First-principles data

| Formula | Symmetry | Case | measured | Theory | Remark | Result |
|---|---|---|---|---|---|---|
| PdPt7Si4 | I-42m, #121 | - | - | MACE-MPA-0 (machine-learned potential) | - | elastic Debye temperature 250.8 K |
| Mg2PbO4 | Fd-3m, #227 | - | - | MS2 | doubtful: it includes the strain energy of another functional's geometry | formation energy -2.10 eV/atom |
| gamma-indium monoselenide | - | -1.5% uniaxial strain parallel to [1-100] | - | PET-OMAD-S+D3(BJ) (machine-learned potential) | - | energy relative to the unstrained cell 1.141 meV/atom; uniaxial stress, positive in tension -0.899 GPa |
| CaTa2O6 (calcium metatantalate) | C2/m, #12 | - | CaTa2O6 (phase not stated): band gap 4.0 eV | GW (G0W0 from r2SCAN) | - | calculated band gap 6.37 eV |